Simulation summary

We ran rev-vdW-DF2 on the transition state for diffusion of N into the Mo(111) surface (the most weakly bound atom of an adsorbed layer of 9.7 N atoms/nm² (5 per cell), with the others left on the surface, between its most stable site up to 2.15 Å deep and that 2.15 to 4.3 Å deep) (remark: the layer reconstructs the surface, and other reconstructions may be lower; a whole plane shifted sideways, so it may depend on the slab's size; the saddle leads to a state with another adatom moved) and found that its largest displacement of a host atom (in the cell, from all its N atoms together) is 2.64 Å and its strain energy of the host lattice (in the cell, from all its N atoms together) is 5.33 eV.
We ran rev-vdW-DF2 on atomic O on the Ru(0001) surface (the most weakly bound atom of an adsorbed layer of 10.5 O atoms/nm² (6 per cell), with the others left on the surface, most stable site) and found that its largest displacement of a host atom (in the cell, from all its O atoms together) is 0.14 Å and its strain energy of the host lattice (in the cell, from all its O atoms together) is 0.59 eV.
When atomic boron occupying a subsurface interstice of silicon/titanium-terminated TiSi(210) (axes b < c < a, 1.0 B atoms/nm², most stable site up to 2.15 Å deep) is calculated with rev-vdW-DF2 (remark: run without spin, though it may be magnetic; a host atom moved far off its site), the largest displacement of a host atom is 1.44 Å and the strain energy of the host lattice is 1.77 eV.
When subsurface H (interstitial) at stepped Rh(211) (adsorbate density 15.5 H nm⁻² (11/cell), lowest-energy position of the weakest-bound atom for depths from 2.15 to 4.3 Å, remaining adsorbates on the surface) is calculated with rev-vdW-DF2, the largest displacement of a host atom (in the cell, from all its H atoms together) is 0.11 Å and the strain energy of the host lattice (in the cell, from all its H atoms together) is 0.32 eV.